N2O* → NO* + N* on Cp-precovered Mo(110) (2.3 Cp/nm²), 1.75 nm² surface supercell | rev-vdW-DF2 | d(N–N) at the saddle point for the bond being cleaved 1.84 Å | transition-state imaginary-mode wavenumber with immobile slab atoms, sign dropped 311 cm-1 | net Bader charge of the adsorbate at the transition state -1.81 e | ZPE correction to Ea,fwd -0.04 eV